First-principles data

Crystal & Symmetry & Method & Result \\
\hline
V3WSi2 & Fmm2 & r2SCAN meta-GGA & formation energy -0.4 eV/atom \\
NbRh$_2$Al$_3$ & #123 & PET-MAD-S 1.6 (machine-learned potential) & lowest optical phonon at the zone centre (negative if imaginary) 111.0 cm⁻¹ \\